Task: estimate the PET-OMat-S (machine-learned potential) result for Nb$_2$WMoC$_4$ (space group Cm).
Answer: B$_0$ 311 GPa

Task: estimate the PET-OMAD-S (machine-learned potential) result for CaRuN (space group P4$_2$/mmc).
Answer: modulus of rigidity (Hill average) 64.03 GPa, E$_{Hill}$ 163.5 GPa, C$_{11}$ 401.9 GPa, C$_{12}$ 79.71 GPa, C$_{13}$ 57.11 GPa and C$_{33}$ 111.3 GPa

Task: estimate the DFT-PBEsol result for SrAgPtSi$_2$ (space group I$\bar{4}$m2).
Answer: N(E) within ~0.2 eV of E$_F$ 0.466 states/eV per atom, modulus of rigidity (Hill average) 49.37 GPa, E$_{Hill}$ 128.0 GPa, C$_{11}$ 172.1 GPa, C$_{12}$ 53.46 GPa and C$_{13}$ 80.72 GPa

Task: estimate the DFT-PBEsol result for TiCu$_2$ (space group P6/mmm).
Answer: θ$_D$^el 417.9 K